LiW$_{2}$O$_{6}$ (Immm)
functional: r²SCAN, from the optical spectrum
ω$_{p}$,intra: 4.49 eV

Na5CN2 (R-3m)
functional: r²SCAN, from the optical spectrum
ω$_{p}$,intra: 3.52 eV

BaPt5 (P6/mmm)
functional: r²SCAN, from the optical spectrum
ω$_{p}$,intra: 4.46 eV

Ba2PdGe3 (P6/mmm)
functional: r²SCAN, from the optical spectrum
ω$_{p}$,intra: 2.53 eV

NaW$_{2}$O$_{2}$Br$_{6}$ (Immm)
functional: r²SCAN, from the optical spectrum
ω$_{p}$,intra: 1.85 eV

CaBC$_{5}$ (Amm2)
functional: r²SCAN, from the optical spectrum
ω$_{p}$,intra: 4.44 eV

Pd3Pt5P (Cmcm)
functional: r²SCAN, from the optical spectrum
ω$_{p}$,intra: 3.27 eV

SrCd$_{2}$In (P4/mmm), wavelength: 532, thickness: 10
functional: PBEsol, from the optical spectrum
ω$_{p}$,intra: 6.51 eV

Sr$_{2}$W$_{2}$O$_{3}$N$_{3}$ (R-3m)
functional: r²SCAN, from the optical spectrum
ω$_{p}$,intra: 4.47 eV

Y$_{2}$Mo$_{3}$Pb$_{4}$ (Immm)
functional: r²SCAN, from the optical spectrum
ω$_{p}$,intra: 2.16 eV

AuGa (P213)
functional: r²SCAN, from the optical spectrum
ω$_{p}$,intra: 8.29 eV

CaPtN (P-6m2)
functional: r²SCAN+rVV10, from the optical spectrum
ω$_{p}$,intra: 5.28 eV

K$_{2}$Cu$_{3}$S$_{3}$ (P-62m)
functional: r²SCAN+rVV10, from the optical spectrum
ω$_{p}$,intra: 2.97 eV

SrIn$_{4}$P (Cmcm)
functional: r²SCAN, from the optical spectrum
ω$_{p}$,intra: 5.05 eV

KTa3S6 (P-62m)
functional: r²SCAN, from the optical spectrum
ω$_{p}$,intra: 2.54 eV

tetragonal ScCuAs2 (#129), wavelength: 1550, thickness: 10
functional: PBEsol, from the optical spectrum
ω$_{p}$,intra: 5.23 eV

ScN6 (P63/m)
functional: r²SCAN, from the optical spectrum
ω$_{p}$,intra: 1.56 eV

AuSn2 (Pa-3)
functional: r²SCAN, from the optical spectrum
ω$_{p}$,intra: 5.66 eV

Nb$_{3}$GaB$_{5}$ (P-62m)
functional: r²SCAN, from the optical spectrum
ω$_{p}$,intra: 5.40 eV

LuNiP (P-6m2), wavelength: 633, thickness: 10
functional: PBE, from the optical spectrum
ω$_{p}$,intra: 4.37 eV

Ac$_{2}$CdH$_{2}$ (I4/mmm), wavelength: 633, thickness: 10
functional: r²SCAN, from the optical spectrum
ω$_{p}$,intra: 3.85 eV

CaZnSi (P63/mmc)
functional: r²SCAN, from the optical spectrum
ω$_{p}$,intra: 1.56 eV

In$_{2}$SeS (R-3m)
functional: r²SCAN, from the optical spectrum
ω$_{p}$,intra: 6.25 eV

YGeTe$_{4}$ (Cmcm)
functional: r²SCAN+D4, from the optical spectrum
ω$_{p}$,intra: 4.97 eV

Ca$_{3}$YTe$_{4}$ (Pm-3m), wavelength: 633, thickness: 10
functional: r²SCAN, from the optical spectrum
ω$_{p}$,intra: 3.27 eV

KBa2Ge2Cl (Cmmm), wavelength: 633, thickness: 10
functional: r²SCAN, from the optical spectrum
ω$_{p}$,intra: 1.81 eV

Ca3PtN (Cmcm)
functional: r²SCAN+rVV10, from the optical spectrum
ω$_{p}$,intra: 3.46 eV

AgAuTe$_{2}$ (P-3m1)
functional: r²SCAN+rVV10, from the optical spectrum
ω$_{p}$,intra: 5.93 eV

TaMoS$_{4}$ (Pmma)
functional: r²SCAN, from the optical spectrum
ω$_{p}$,intra: 2.01 eV

Zn$_{8}$BN (P3m1)
functional: r²SCAN, from the optical spectrum
ω$_{p}$,intra: 6.35 eV

CaTh$_{2}$S$_{3}$ (I4/mmm)
functional: r²SCAN+rVV10, from the optical spectrum
ω$_{p}$,intra: 4.66 eV

NaTh$_{2}$Se$_{4}$S$_{2}$ (Immm)
functional: r²SCAN+rVV10, from the optical spectrum
ω$_{p}$,intra: 4.13 eV